crystal & system & theory & remark & result \\
\hline
thermal ALD of TiSi2 on Si/Ti-terminated C54-TiSi2(131) (axes a < b < c) from TiCpCl3, then SiH3CH3 & doses: 10 Pa for 2 s then 100 Pa for 10 s, with 5 s purges & a mean-field microkinetic model on RPBE//rev-vdW-DF2 (worse than guessing on published processes) & this model missed its lab check; the model has no sink for the precursor's carbon, so any that stays limits growth; saturation is unsure, as dense layers rebuild the surface; no growth of TiSi2, with solid C favoured; that may be false, as this functional puts deposition too far uphill & net areal density of Si atoms added per cycle at 100 °C 0.00 atoms/nm²; net areal density of Ti atoms added per cycle at 100 °C 0.00 atoms/nm² \\
m-HfO$_2$ & pair made of a Nb dopant on a Hf site and an O vacancy defect, charge -3, spin 1, on the O site with 3 Hf at a mean 2.08 Å, about C1 symmetry, nucleus: Hf with 6 O at 2.06 to 2.36 Å, 2.87 Å from the atom with the most spin & DD-PBE0 on HSE06 geometries & the ground state is unsure & Voronoi spin population of the atom 0.121 electrons \\
monoclinic (P21/c) Hf0.5Zr0.5O2 with Ge on 3.12% of the cation sites and Ce on 3.12% of the cation sites & stress-free, one quasi-random Hf15Zr15GeCeO64 cell & HSE06 & not checked against measurements & direction-averaged optical permittivity 4.41 \\
the reaction CH2OH* → CH2* + OH* on Al/Cu-terminated θ-CuAl2(101) & - & rev-vdW-DF2 & not checked against measurements & reaction energy relative to isolated adsorbed species, without coadsorbate interactions -1.11 eV \\
amorphous In-Ga-O with In:Ga = 1:1 & O atom (bonded to 1 In and 2 Ga; 2.87 Å from the defect) at an O vacancy (charge +2; the missing O was bonded to 1 In and 2 Ga; nearest metals Ga at 1.7 Å, Ga at 1.8 Å, In at 2.1 Å, Ga at 2.9 Å and Ga at 3.2 Å) & r2SCAN & such values missed their lab check; a learned potential made the glass; includes a lasting rearrangement of the glass & nuclear quadrupole coupling constant C_Q of ¹⁷O 4.12 MHz; quadrupolar asymmetry parameter η$_Q$ 0.74 \\
amorphous In-Ga-O with In:Ga = 2:1 & In atom (neighbours O at 2.12, 2.13, 2.20, 2.29, 2.31 and 2.46 Å; nearest metal Ga at 3.15 Å; 2.14 Å from the defect) at an O vacancy (charge +1; the missing O was bonded to 2 In and 1 Ga; nearest metals Ga at 1.8 Å, In at 2.1 Å, In at 2.3 Å, In at 3.2 Å and Ga at 3.3 Å) & HSE06 on r²SCAN geometries & not checked against measurements; a learned potential made the glass; the structure isn't a minimum in HSE06; it may ionize in a larger cell; this method's Ga and In couplings were 30 to 70% too small in two measured radicals; the isotropic part lacks core polarization; this form is never the stable one in HSE06 & isotropic ¹¹⁵In HFCC 771 MHz; ¹¹⁵In hyperfine interaction along the principal axis of weakest coupling 750 MHz; A$_{mid}$(¹¹⁵In) (hyperfine principal value of intermediate magnitude) 750 MHz; ¹¹⁵In A-tensor principal value (largest by absolute value) 813 MHz \\
quartz-type GeO$_2$ & Ge vacancy defect, net spin 0 μB at charge 0 and 1 μB at charge -1, in a metastable form at charge -1 & DD-r²SCAN & one charge is never the lowest (negative U); from an extrapolated curve; such barriers missed their lab check, and real ones can be far lower & classical electron-capture energy barrier from the crossing of the configuration-coordinate curves, initial charge 0 0.05 eV; Marcus barrier for electron capture in charge state 0 0.05 eV; Marcus barrier for hole capture in charge state -1 2.47 eV \\
an α-In2Se3-type monolayer of Al2Se2Te (Se-Al-Te-Al-Se from the bottom) & in a form with sixfold metals and the middle anion off-centre, on the polar form's lattice & r²SCAN+rVV10 & not checked against measurements; the gap closes away from the polar form, so it's sensitive to the k-mesh & energy relative to the polar form 18.79 meV per 5-atom cell \\